NiAl (Pm-3m), free-standing 0.61 nm thick (110) film, 3 atomic layers, with 8.6 N atoms/nm² adsorbed in an ordered layer on the top face; r2SCAN meta-GGA (remark: this method missed its lab check on elements' work functions; the adsorbed layer is unstable against desorbing as molecules); average work function of the top and bottom surfaces 5.33 eV
InGaZnO4 (amorphous), O atom (of a hydroxyl; neighbours Zn at 1.94 Å (which has 4 O), In at 2.09 Å (5 O); H at 0.972 Å; 0.97 Å from the defect) at interstitial H (charge +1; as a hydroxyl; nearest metals In at 2.6 Å, Ga at 2.7 Å, Zn at 2.7 Å, Zn at 2.8 Å and Ga at 3.0 Å); LAK with a full core hole on r²SCAN geometries (remark: such values missed their lab check; a learned potential made the glass); shift in the O K-edge absorption threshold with respect to the same atom without the defect 1.56 eV; O K-edge NEXAFS centroid shift referenced to the same atom without the defect 0.83 eV
the gas-phase abstraction CuI + H → Cu + HI; PW6B95-D3(BJ)//ωB97X-D3(BJ) (remark: the same calculation in ωB97M-V missed its lab check on transition metals' reaction enthalpies); reaction enthalpy ΔH_r (298 K) -27.9 kJ mol⁻¹
the product complex of the gas-phase protolysis Rh(CH2CHCH2)3 + HN(CH3)2 → Rh(CH2CHCH2)2(N(CH3)2) + CH3CHCH2, singlet; PW6B95-D3(BJ)//ωB97X-D3(BJ) (remark: not checked against measurements); enthalpy at 298 K with respect to the infinitely separated reactants 45.3 kJ mol⁻¹
Ti(OMe)4 adsorbed on β-Si3N4(0001) with 6.0 NH2 and 6.0 NH per nm², molecular adsorption, coverage 0.67 nm⁻²; ωB97M-V//r²SCAN+rVV10 (remark: not checked against measurements; counts from the monomer, though the vapour can be largely dimers); electronic adsorption energy ΔE_ads, exothermic negative -1.00 eV
substitutional hafnium (Hf_Ga) with additional hydrogen near the a-HfO2/a-InGa3Zn2O8 heterointerface, 2.8 Å into the a-InGa3Zn2O8 from interface 1; r2SCAN meta-GGA (remark: one site in one model; shallow levels aren't counted; includes a wider rearrangement of the stack); thermodynamically stable charge state for all Fermi levels in the gap of amorphous InGa3Zn2O8 2 e
GaAs:Mg (F-43m, [Mg] = 1.4×10²¹ cm⁻³, 6.25% of the Ga sublattice), periodically repeated neutral dopants, lattice constants fixed at the undoped r2SCAN values, no SOC; TASK on r²SCAN geometries (remark: not checked against measurements); Fermi energy measured down from the top of the valence band in the dopant-free host with as many holes and a uniform neutralizing background 0.362 eV
first transition state in the aqueous cleavage of the Si-O bond of Si(OH)3-OSiH3 (a cluster model of SiO2) by water (helped by acetic acid), 3 further explicit waters, etchant at 1 mol/L, associative path; at this point: Si-O forms; B3LYP-D4/C-PCM; Si-O bond distance (bond to the leaving group) 1.656 Å; imaginary-mode frequency ν_i (magnitude) 145 1/cm; interatomic distance r(Si-O) for the developing bond 2.363 Å; angle between the incoming and leaving groups at the reaction center 179 deg